Relaxed structures from a DFT study of the reaction SiH2Cl* → SiH2* + Cl* (decomposition of an adsorbed fragment; the group's Cl moves to a surface Ge atom that is three or more bonds from its site, and its Si atom bonds to a surface Ge atom that is two bonds from its site) at the two atoms of one dimer (Ge-SiH2Cl and Ge-Cl) on otherwise clean Ge(001)-2×1, strained by −3.0% in its plane

They can include metastable forms and reference structures, such as a clean host or a free molecule. Learned potentials proposed many of the starting structures, and made any amorphous part.

A slab (Cl2Ge112H36Si), relaxed in r2SCAN+rVV10 with the first 64 atoms held:
151
Lattice="15.5209 0 0 0 15.5209 0 0 0 25" pbc="T T F"
H 1.94 0.792 6
H 5.82 0.792 6
H 9.701 0.792 6
H 13.581 0.792 6
H 1.94 3.088 6
H 5.82 3.088 6
H 9.701 3.088 6
H 13.581 3.088 6
H 1.94 4.672 6
H 5.82 4.672 6
H 9.701 4.672 6
H 13.581 4.672 6
H 1.94 6.968 6
H 5.82 6.968 6
H 9.701 6.968 6
H 13.581 6.968 6
H 1.94 8.552 6
H 5.82 8.552 6
H 9.701 8.552 6
H 13.581 8.552 6
H 1.94 10.849 6
H 5.82 10.849 6
H 9.701 10.849 6
H 13.581 10.849 6
H 1.94 12.433 6
H 5.82 12.433 6
H 9.701 12.433 6
H 13.581 12.433 6
H 1.94 14.729 6
H 5.82 14.729 6
H 9.701 14.729 6
H 13.581 14.729 6
Ge 1.94 1.94 7.026
Ge 5.82 1.94 7.026
Ge 9.701 1.94 7.026
Ge 13.581 1.94 7.026
Ge 1.94 5.82 7.026
Ge 5.82 5.82 7.026
Ge 9.701 5.82 7.026
Ge 13.581 5.82 7.026
Ge 1.94 9.701 7.026
Ge 5.82 9.701 7.026
Ge 9.701 9.701 7.026
Ge 13.581 9.701 7.026
Ge 1.94 13.581 7.026
Ge 5.82 13.581 7.026
Ge 9.701 13.581 7.026
Ge 13.581 13.581 7.026
Ge 0 1.94 8.47
Ge 3.88 1.94 8.47
Ge 7.76 1.94 8.47
Ge 11.641 1.94 8.47
Ge 0 5.82 8.47
Ge 3.88 5.82 8.47
Ge 7.76 5.82 8.47
Ge 11.641 5.82 8.47
Ge 0 9.701 8.47
Ge 3.88 9.701 8.47
Ge 7.76 9.701 8.47
Ge 11.641 9.701 8.47
Ge 0 13.581 8.47
Ge 3.88 13.581 8.47
Ge 7.76 13.581 8.47
Ge 11.641 13.581 8.47
Ge 3.904 0.004 9.917
Ge 7.708 0.002 9.924
Ge 11.633 0.007 9.919
Ge 15.464 0.001 9.914
Ge 3.93 3.871 9.905
Ge 7.742 3.875 9.899
Ge 11.712 3.865 9.893
Ge 15.515 3.879 9.907
Ge 3.894 7.766 9.899
Ge 7.719 7.764 9.907
Ge 11.686 7.775 9.887
Ge 15.483 7.762 9.91
Ge 3.932 11.639 9.922
Ge 7.736 11.64 9.913
Ge 11.659 11.633 9.931
Ge 15.492 11.641 9.912
Ge 9.738 3.834 11.229
Ge 9.717 7.805 11.231
Ge 1.919 0 11.275
Ge 9.667 0.022 11.32
Ge 1.965 3.886 11.28
Ge 1.931 7.762 11.281
Ge 1.948 11.646 11.278
Ge 9.683 11.616 11.32
Ge 13.543 0.005 11.428
Ge 5.836 3.853 11.416
Ge 13.614 3.874 11.423
Ge 5.793 7.773 11.408
Ge 13.573 7.768 11.422
Ge 13.583 11.635 11.439
Ge 5.801 0.011 11.461
Ge 5.847 11.642 11.454
Ge 9.827 5.819 12.517
Ge 1.923 1.941 12.696
Ge 1.979 5.825 12.713
Ge 1.922 9.705 12.701
Ge 9.643 9.665 12.75
Ge 1.933 13.585 12.707
Ge 9.654 13.583 12.706
Ge 9.615 1.97 12.755
Ge 5.808 5.817 12.839
Ge 13.577 1.942 12.922
Ge 13.642 5.819 12.888
Ge 5.8 9.683 12.934
Ge 13.579 9.695 12.928
Ge 5.815 13.588 12.94
Ge 13.586 13.587 12.912
Ge 5.834 1.952 12.968
Ge 7.942 5.812 13.941
Ge 11.591 5.794 14.173
Ge 0.06 1.795 14.316
Ge 11.542 1.994 14.285
Ge 3.793 2.069 14.299
Ge 3.862 5.675 14.32
Ge 0.099 5.953 14.306
Ge 0.06 9.548 14.32
Ge 11.535 9.709 14.27
Ge 3.79 9.835 14.303
Ge 3.804 13.434 14.317
Ge 11.555 13.555 14.269
Ge 0.061 13.711 14.313
Ge 7.832 13.715 14.315
Ge 7.815 1.91 14.44
Ge 7.786 9.607 14.367
Ge 0.99 3.871 15.127
Ge 2.916 7.746 15.125
Ge 0.971 11.63 15.129
Ge 2.89 15.512 15.131
Ge 10.542 0.012 15.212
Ge 10.889 7.704 15.47
Ge 8.418 11.665 15.514
Ge 10.882 3.95 15.554
Ge 8.397 4.067 15.57
Ge 8.405 7.538 15.591
Ge 10.908 11.633 15.591
Ge 8.183 -0.001 16.028
Ge 3.36 3.866 15.978
Ge 0.543 7.745 15.992
Ge 3.34 11.631 15.989
Ge 0.519 15.513 15.985
H 11.52 3.975 16.949
H 11.48 11.654 17.013
H 6.168 5.816 17.1
Si 7.658 5.799 17.125
Cl 11.755 7.614 17.482
Cl 7.643 11.677 17.56
H 8.12 5.808 18.539

A slab (Cl2Ge112H34Si), relaxed in r2SCAN+rVV10 with the first 64 atoms held:
149
Lattice="15.5209 0 0 0 15.5209 0 0 0 25" pbc="T T F"
H 1.94 0.792 6
H 5.82 0.792 6
H 9.701 0.792 6
H 13.581 0.792 6
H 1.94 3.088 6
H 5.82 3.088 6
H 9.701 3.088 6
H 13.581 3.088 6
H 1.94 4.672 6
H 5.82 4.672 6
H 9.701 4.672 6
H 13.581 4.672 6
H 1.94 6.968 6
H 5.82 6.968 6
H 9.701 6.968 6
H 13.581 6.968 6
H 1.94 8.552 6
H 5.82 8.552 6
H 9.701 8.552 6
H 13.581 8.552 6
H 1.94 10.849 6
H 5.82 10.849 6
H 9.701 10.849 6
H 13.581 10.849 6
H 1.94 12.433 6
H 5.82 12.433 6
H 9.701 12.433 6
H 13.581 12.433 6
H 1.94 14.729 6
H 5.82 14.729 6
H 9.701 14.729 6
H 13.581 14.729 6
Ge 1.94 1.94 7.026
Ge 5.82 1.94 7.026
Ge 9.701 1.94 7.026
Ge 13.581 1.94 7.026
Ge 1.94 5.82 7.026
Ge 5.82 5.82 7.026
Ge 9.701 5.82 7.026
Ge 13.581 5.82 7.026
Ge 1.94 9.701 7.026
Ge 5.82 9.701 7.026
Ge 9.701 9.701 7.026
Ge 13.581 9.701 7.026
Ge 1.94 13.581 7.026
Ge 5.82 13.581 7.026
Ge 9.701 13.581 7.026
Ge 13.581 13.581 7.026
Ge 0 1.94 8.47
Ge 3.88 1.94 8.47
Ge 7.76 1.94 8.47
Ge 11.641 1.94 8.47
Ge 0 5.82 8.47
Ge 3.88 5.82 8.47
Ge 7.76 5.82 8.47
Ge 11.641 5.82 8.47
Ge 0 9.701 8.47
Ge 3.88 9.701 8.47
Ge 7.76 9.701 8.47
Ge 11.641 9.701 8.47
Ge 0 13.581 8.47
Ge 3.88 13.581 8.47
Ge 7.76 13.581 8.47
Ge 11.641 13.581 8.47
Ge 3.909 0.001 9.916
Ge 7.721 0.006 9.937
Ge 11.642 0.009 9.922
Ge 3.92 3.871 9.901
Ge 7.725 3.876 9.893
Ge 11.709 3.865 9.887
Ge 15.517 3.878 9.899
Ge 3.892 7.769 9.898
Ge 7.72 7.764 9.91
Ge 11.685 7.773 9.888
Ge 15.482 7.765 9.91
Ge 3.935 11.638 9.923
Ge 7.744 11.642 9.919
Ge 11.667 11.634 9.937
Ge 15.49 11.641 9.917
Ge 15.47 15.517 9.913
Ge 9.725 3.841 11.21
Ge 9.72 7.845 11.24
Ge 9.689 0.011 11.342
Ge 1.958 3.886 11.281
Ge 1.929 7.768 11.281
Ge 1.952 11.645 11.276
Ge 9.693 11.628 11.329
Ge 1.925 15.515 11.274
Ge 5.822 3.85 11.413
Ge 13.612 3.866 11.407
Ge 5.789 7.789 11.407
Ge 13.571 7.792 11.422
Ge 13.55 15.491 11.428
Ge 5.849 11.639 11.455
Ge 13.588 11.629 11.452
Ge 5.804 15.513 11.463
Ge 9.786 5.827 12.495
Ge 1.914 1.938 12.69
Ge 1.969 5.828 12.708
Ge 1.92 9.708 12.706
Ge 1.934 13.582 12.711
Ge 9.58 2.007 12.762
Ge 5.773 5.823 12.821
Ge 13.667 5.816 12.849
Ge 9.66 9.689 12.778
Ge 9.669 13.581 12.75
Ge 13.604 1.926 12.888
Ge 5.814 9.691 12.948
Ge 13.548 13.571 12.943
Ge 5.805 1.94 12.952
Ge 13.535 9.697 12.96
Ge 5.826 13.573 12.956
Ge 7.897 5.83 13.935
Ge 11.621 5.855 14.132
Ge 0.059 1.782 14.317
Ge 11.584 1.842 14.275
Ge 3.775 2.06 14.295
Ge 3.844 5.678 14.318
Ge 0.094 5.956 14.307
Ge 0.046 9.551 14.311
Ge 3.794 9.838 14.306
Ge 11.512 9.841 14.347
Ge 3.808 13.421 14.325
Ge 7.84 13.633 14.343
Ge 0.053 13.699 14.304
Ge 7.766 1.851 14.435
Ge 7.799 9.669 14.387
Ge 11.557 13.337 14.358
Ge 0.976 3.867 15.12
Ge 10.688 3.889 15.114
Ge 2.907 7.753 15.124
Ge 0.967 11.624 15.132
Ge 2.884 15.497 15.129
Ge 10.517 15.369 15.168
Ge 10.886 7.749 15.445
Ge 8.252 4.045 15.563
Ge 8.407 7.558 15.563
Ge 8.591 11.649 15.593
Ge 3.347 3.862 15.971
Ge 0.533 7.754 15.988
Ge 3.336 11.624 16
Ge 0.514 15.495 15.983
Ge 8.178 15.482 16.017
Ge 11.119 11.588 16.087
Si 7.727 5.846 17.144
H 6.239 5.835 17.224
Cl 11.721 7.507 17.462
Cl 7.512 11.68 17.517
H 8.29 5.808 18.519

A slab (Cl2Ge112H34Si), relaxed in r2SCAN+rVV10 with the first 64 atoms held:
149
Lattice="15.5209 0 0 0 15.5209 0 0 0 25" pbc="T T F"
H 1.94 0.792 6
H 5.82 0.792 6
H 9.701 0.792 6
H 13.581 0.792 6
H 1.94 3.088 6
H 5.82 3.088 6
H 9.701 3.088 6
H 13.581 3.088 6
H 1.94 4.672 6
H 5.82 4.672 6
H 9.701 4.672 6
H 13.581 4.672 6
H 1.94 6.968 6
H 5.82 6.968 6
H 9.701 6.968 6
H 13.581 6.968 6
H 1.94 8.552 6
H 5.82 8.552 6
H 9.701 8.552 6
H 13.581 8.552 6
H 1.94 10.849 6
H 5.82 10.849 6
H 9.701 10.849 6
H 13.581 10.849 6
H 1.94 12.433 6
H 5.82 12.433 6
H 9.701 12.433 6
H 13.581 12.433 6
H 1.94 14.729 6
H 5.82 14.729 6
H 9.701 14.729 6
H 13.581 14.729 6
Ge 1.94 1.94 7.026
Ge 5.82 1.94 7.026
Ge 9.701 1.94 7.026
Ge 13.581 1.94 7.026
Ge 1.94 5.82 7.026
Ge 5.82 5.82 7.026
Ge 9.701 5.82 7.026
Ge 13.581 5.82 7.026
Ge 1.94 9.701 7.026
Ge 5.82 9.701 7.026
Ge 9.701 9.701 7.026
Ge 13.581 9.701 7.026
Ge 1.94 13.581 7.026
Ge 5.82 13.581 7.026
Ge 9.701 13.581 7.026
Ge 13.581 13.581 7.026
Ge 0 1.94 8.47
Ge 3.88 1.94 8.47
Ge 7.76 1.94 8.47
Ge 11.641 1.94 8.47
Ge 0 5.82 8.47
Ge 3.88 5.82 8.47
Ge 7.76 5.82 8.47
Ge 11.641 5.82 8.47
Ge 0 9.701 8.47
Ge 3.88 9.701 8.47
Ge 7.76 9.701 8.47
Ge 11.641 9.701 8.47
Ge 0 13.581 8.47
Ge 3.88 13.581 8.47
Ge 7.76 13.581 8.47
Ge 11.641 13.581 8.47
Ge 3.904 0.004 9.915
Ge 7.711 0.002 9.926
Ge 11.631 0.007 9.922
Ge 15.465 0.001 9.913
Ge 3.93 3.871 9.905
Ge 7.741 3.875 9.902
Ge 11.713 3.865 9.894
Ge 15.517 3.879 9.905
Ge 3.891 7.767 9.896
Ge 7.718 7.765 9.908
Ge 11.684 7.775 9.888
Ge 15.483 7.762 9.91
Ge 3.932 11.639 9.923
Ge 7.734 11.641 9.915
Ge 11.661 11.634 9.932
Ge 15.493 11.641 9.911
Ge 9.739 3.829 11.232
Ge 9.719 7.808 11.237
Ge 1.92 -0.001 11.274
Ge 9.669 0.026 11.331
Ge 1.965 3.886 11.28
Ge 1.93 7.761 11.281
Ge 1.949 11.644 11.277
Ge 9.684 11.619 11.322
Ge 13.544 0.003 11.426
Ge 5.835 3.853 11.418
Ge 13.616 3.873 11.421
Ge 5.787 7.775 11.403
Ge 13.572 7.766 11.421
Ge 13.586 11.634 11.437
Ge 5.799 0.012 11.458
Ge 5.845 11.642 11.456
Ge 9.823 5.814 12.517
Ge 1.921 1.94 12.696
Ge 1.977 5.824 12.712
Ge 1.921 9.704 12.702
Ge 1.932 13.584 12.705
Ge 9.644 13.578 12.717
Ge 9.604 1.98 12.775
Ge 5.8 5.821 12.835
Ge 9.635 9.676 12.758
Ge 13.581 1.941 12.917
Ge 13.641 5.816 12.886
Ge 5.794 9.681 12.932
Ge 13.579 9.694 12.927
Ge 5.81 13.591 12.94
Ge 13.587 13.584 12.909
Ge 5.829 1.95 12.969
Ge 7.933 5.821 13.938
Ge 11.596 5.778 14.176
Ge 0.059 1.792 14.315
Ge 11.557 2 14.291
Ge 3.789 2.071 14.3
Ge 3.859 5.678 14.319
Ge 0.097 5.951 14.305
Ge 0.058 9.544 14.32
Ge 11.542 9.717 14.277
Ge 3.788 9.836 14.305
Ge 3.8 13.436 14.318
Ge 11.565 13.531 14.276
Ge 0.06 13.709 14.31
Ge 7.819 13.729 14.319
Ge 7.774 9.603 14.372
Ge 7.798 1.902 14.452
Ge 0.986 3.869 15.128
Ge 2.912 7.747 15.128
Ge 0.967 11.627 15.128
Ge 2.886 15.514 15.132
Ge 10.56 0.005 15.186
Ge 10.894 7.699 15.458
Ge 8.389 11.668 15.515
Ge 10.874 3.944 15.582
Ge 8.364 4.071 15.569
Ge 8.409 7.538 15.594
Ge 10.906 11.627 15.637
Ge 3.357 3.869 15.977
Ge 0.539 7.742 15.993
Ge 3.336 11.632 15.99
Ge 0.515 15.51 15.985
Ge 8.205 15.519 16.037
H 6.153 5.846 17.108
Si 7.643 5.807 17.126
Cl 11.762 7.604 17.469
Cl 7.557 11.679 17.538
H 8.112 5.811 18.538
